DFT results

| Compound | Symmetry | Method | K0 [GPa] |
|---|---|---|---|
| Ag3Li3Sn2 | #47 | PET-OMAD-S (machine-learned potential) | 43 |
| L1₂-ordered AgPt3 | - | SevenNet-l3i5 (machine-learned potential) | 196 |
| Mg6Te5Se | P31m | PET-OMat-S (machine-learned potential) | 37 |
| In2N5Y3 | #71 | MACE-MPA-0 (machine-learned potential) | 153 |
| ordered Sc0.6In0.2Al0.2N | #160 | PBEsol | 213 |
| ordered InTe0.25Se0.5S0.25 | #8 | PET-OMAD-S+D3(BJ) (machine-learned potential) | 32 |
| CPZr3 | #161 | PET-OMAD-S (machine-learned potential) | 147 |
| ordered Mg2.5Zn0.5Al2N4 | #1 | PET-OMAD-S+D3(BJ) (machine-learned potential) | 140 |
| Ta8Co3Ni | P422 | EAM (force field) | 162 |
| Li3NbTe4 | #215 | PBE | 9 |
| Sn2GeSeTe2 | P3m1 | MACE-MPA-0 (machine-learned potential) | 25 |
| Co6PdPtSi8 | R3 | GFN1-xTB (tight binding) | 157 |